{"formula": "bare Pt(111)", "case": "tetrakis(dimethylamido)hafnium adsorbed, 1.07 nm² cell", "xc": "r2SCAN+rVV10", "remark": "its electronic state is in doubt", "shortest distance from the molecule's Hf to the surface's Pt [Å]": 2.80, "shortest distance from the molecule's N to the surface's Pt [Å]": 2.09, "elongation of the molecule's most stretched Hf-N bond on adsorption [%]": 15, "net Bader charge of the adsorbed molecule [e]": 0.65}